Hf3N6O2SZr3 [#8]; MACE-MPA-0+D3(BJ) (machine-learned potential); ΔHf -2.07 eV atom⁻¹
CdMg2O2STeZn [#6]; r2SCAN; ΔHf -1.44 eV atom⁻¹
C2SiZr [#156]; PBE (remark: doubtful: it includes the strain energy of another functional's geometry); ΔHf -0.07 eV atom⁻¹
L10 PdPt; PET-OMat-S (machine-learned potential); ΔHf -0.05 eV atom⁻¹